Task: estimate the GGA-PBEsol result for Ca2MnFeSi2 (P-4m2) (+4.5% shear strain between [001] and [100]).
Answer: mean distance to the nearest neighbour 2.532 Å, shortest distance from Ca to its first shell of neighbours 2.942 Å and longest distance from Ca to its first shell of neighbours 3.158 Å